Computed values

According to AM05, Cu3VSe2S2 (space group Cmm2) has an energy relative to the composition-weighted average of Cu3VSe4 and Cu3VS4 in their P-43m forms of -2.456 meV atom⁻¹.